Simulation summary

- Ru₂Co₂Ni (P2/m), -2% biaxial strain parallel to (001): HSE06 D(E) averaged from about 0.2 eV below to about 0.2 eV above EF 0.421 states/eV per atom, near-EF spin polarization 0.27 %, largest on-site spin moment 2.261 Bohr magnetons
- ZrMo₂CN₂ (I4mm), lattice fixed to that of ZrNb₂CN₂: LDA D(E) averaged from about 0.2 eV below to about 0.2 eV above EF 0.456 states/eV per atom
- YScPd₂Ga₂ (P-3m1): r2SCAN D(E) averaged from about 0.2 eV below to about 0.2 eV above EF 0.535 states/eV per atom, direction-averaged Drude plasma frequency 4.748 eV, Drude ħω_p (ab-plane component) 4.559 eV, unscreened plasma frequency along c 5.105 eV, orientationally averaged ρλ figure of merit 12.84 10⁻¹⁶ Ω m², product of resistivity and electron mean free path in the ab plane 14.61 10⁻¹⁶ Ω m²
- Au₂Cu₂SnSb (I4mm), +2% biaxial strain parallel to (001): PBEsol D(E) averaged from about 0.2 eV below to about 0.2 eV above EF 0.291 states/eV per atom, avg. in-plane stress (+ = tension) 1.620 GPa
- V₃Mo₂ (R-3m), under an applied pressure of 3 GPa: SCAN D(E) averaged from about 0.2 eV below to about 0.2 eV above EF 0.789 states/eV per atom
- Ba2SrNa (F-43m), on the lattice of Ba2SrCa: rev-vdW-DF2 D(E) averaged from about 0.2 eV below to about 0.2 eV above EF 1.488 states/eV per atom
- Nb4Ni (Fmmm): vdW-DF2 D(E) averaged from about 0.2 eV below to about 0.2 eV above EF 1.163 states/eV per atom
- Ru₂RhAg (Pmmm): PBEsol D(E) averaged from about 0.2 eV below to about 0.2 eV above EF 1.241 states/eV per atom, mean Fermi speed 3.348 10⁵ m/s, Voigt–Reuss–Hill shear modulus 118.8 GPa, E_Hill 304.2 GPa, VRH Poisson's ratio 0.280, isotropic aggregate VP 5.677 km/s